Calculations on Ag₄Cu₅Sn₂Sb in Cm, No. 8 with PET-MAD-S 1.6 (machine-learned potential) (remark: doubtful: it relaxed to a cell whose proportions differ from the given one's by over 8%) yield a ΔE_f of 0.1 eV atom⁻¹.
Calculations on KEuNi₂As₂ in P-3m1, No. 164 with PET-OMat-S (machine-learned potential) yield a ΔE_f of -0.6 eV atom⁻¹.